Simulation summary

NiAlNO (P4/nmm), (100) surface, 3.5 Å film | HSE06 | calculated smallest valence-to-conduction band gap at the same k-point: 1.227 eV
ordered Ba3Al0.5In1.5O6 (No. 38) | r2SCAN | V/N: 16.7 Å³ per atom
LaCuO3 (P21/c), (001) surface, 12.5 Å film | r2SCAN | ionisation energy: 4.95 eV
Zn2SSe (Pmm2), Te substituting for S (site 1 of 3), 1 in 6 | r2SCAN | unit-cell parameter a: 3.952 Å | lattice constant b: 3.953 Å | lattice parameter c: 16.74 Å | mean dopant-site bond length (CN = 4): 2.578 Å | relative change in volume per atom: 3.375 %
Co3 Fe4 Ni3 (No. 6), neutral vacant Co site (next to 4 Co, 2 Fe and 6 Ni), 40-atom cell | r2SCAN (remark: doubtful: the cells may differ in a second way, such as a distortion that only some of them made, so their differences needn't come from the stated change) | mean outward relaxation of the nearest neighbours around the defect: -0.043 Å | displacement d_max of the most displaced host atom: 0.477 Å
ordered NbNiGe0.5Si0.5 (No. 26), (0 1 0) facet, 14.2 Å film | vdW-DF-cx (remark: doubtful: it includes the strain energy of another functional's geometry) | surface energy σ: 2.71 J m-2
CaCuSn (P4/nmm), (100) surface, 8.9 Å film | SOGGA | electron work function: 3.65 eV
N3 Y1 Zr2 (No. 139), O incorporated on the N sublattice (next to 1 Y and 5 Zr), 1 in 15 | LDA | average DOS within approximately ±0.4 eV of the Fermi level: 0.267 states/eV per atom